According to r2SCAN+U, a (10-10)-oriented surface of Mo7La7O30 (R-3, No. 148) has a surface energy of 0.53 J/m2.

At the r2SCAN+rVV10 level, a (201)-oriented surface of In2GeSe4 (C2/m, No. 12) shows a surface energy of 0.32 J/m2.

According to r2SCAN+rVV10, a (211)-oriented surface of Au2CaSrAs2 (Pnnm, No. 58) has a surface energy of 0.85 J/m2.

At the r2SCAN level, a (110)-oriented surface of W2Cr3O15 (I-4, No. 82) (spin polarisation off) shows a surface energy of 0.26 J/m2.

At the r2SCAN level, a (110)-oriented surface of Co6TaTi (Fm-3m, No. 225) shows a surface energy of 2.77 J/m2.

At the r2SCAN+rVV10 level, a (111)-oriented surface of Bi4In3AgMg (P-43m, No. 215) shows a surface energy of 0.49 J/m2.

According to r2SCAN, the (100) surface of γ-Ca2SiO4 (Pnma) has a surface energy of 1.08 J/m2.

According to r2SCAN+rVV10, a (100)-oriented surface of Sn4TeS3 (Pm-3m, No. 221) (remark: perhaps lowered by a distortion) has a surface energy of 0.18 J/m2.

According to r2SCAN, a (111)-oriented surface of RuFe2Mn (P4/mmm, No. 123) has a surface energy of 2.32 J/m2.

According to r2SCAN, a (102)-oriented surface of strontium difluoride (SrF2) (P4/nmm, No. 129) has a surface energy of 0.60 J/m2. As measured, SrF2 (fluorite, Fm-3m) has a surface energy of 0.42 J/m² (controlled cleavage).

At the r2SCAN+D4 level, the (001) surface of chalcopyrite ZnGeSb2 (I-42d) (remark: may be polar) shows a surface energy of 0.74 J/m2.

At the r2SCAN level, the (201) surface of Hf2V2C3 (C2/m) shows a surface energy of 2.45 J/m2.

At the r2SCAN level, the (110) surface of VRuAs (F-43m) shows a surface energy of 2.07 J/m2.

According to PBEsol, a (301)-oriented surface of CoFeB (Fmmm, No. 69) has a surface energy of 3.07 J/m2.

At the r2SCAN+rVV10 level, a (100)-oriented surface of LiGeTe2 (P-1, No. 2) shows a surface energy of 0.25 J/m2.

At the r2SCAN level, a (110)-oriented surface of CoYC (Cmcm, No. 63) shows a surface energy of 1.02 J/m2.

At the r2SCAN level, the (10-10) surface of CrAs (P63/mmc) shows a surface energy of 1.39 J/m2.

At the r2SCAN+rVV10 level, a (10-13)-oriented surface of Ca5P3 (P63/mcm, No. 193) shows a surface energy of 0.87 J/m2.

According to r2SCAN+U, a (121)-oriented surface of Fe2MnNi3O8 (Imma, No. 74) has a surface energy of 1.68 J/m2.

According to r2SCAN+U, a (100)-oriented surface of Fe2AgOF5 (Pmma, No. 51) has a surface energy of 0.67 J/m2.

At the r2SCAN level, a (100)-oriented surface of Ga2RuNi6Mn3Sc6 (C2/m, No. 12) shows a surface energy of 1.79 J/m2.

At the r2SCAN level, a (110)-oriented surface of Sn13Fe4Ca3 (Pm-3n, No. 223) (remark: perhaps lowered by a distortion) shows a surface energy of 0.61 J/m2.

According to r2SCAN, a (110)-oriented surface of BaKr2F6 (C2/m, No. 12) has a surface energy of 0.16 J/m2.

According to r2SCAN, a (01-1)-oriented surface of TiHfLa3LiO9 (P1, No. 1) has a surface energy of 1.24 J/m2.

At the r2SCAN level, a (110)-oriented surface of RuNaO3 (Pnma, No. 62) shows a surface energy of 1.16 J/m2.

According to r2SCAN, a (10-13)-oriented surface of Be2La2GeSi (P-6m2, No. 187) has a surface energy of 1.35 J/m2.

At the r2SCAN+rVV10 level, a (001)-oriented surface of In2AgAsS2 (I-4m2, No. 119) (remark: may be polar) shows a surface energy of 1.10 J/m2.

According to r2SCAN, a (012)-oriented surface of BeNiW (Pnma, No. 62) (spin polarisation off) has a surface energy of 3.44 J/m2.

At the r2SCAN level, the (01-11) surface of SrGe2 (P-3m1) shows a surface energy of 0.60 J/m2.

At the r2SCAN level, a (0001)-oriented surface of Al6TeO12 (R-3, No. 148) shows a surface energy of 1.54 J/m2.

At the r2SCAN+rVV10 level, a (100)-oriented surface of SbTeBr (Pnma, No. 62) shows a surface energy of 0.22 J/m2.

According to r2SCAN+rVV10, the (010) surface of Bi2Fe3O7 (P21) (remark: may be polar) has a surface energy of 0.80 J/m2.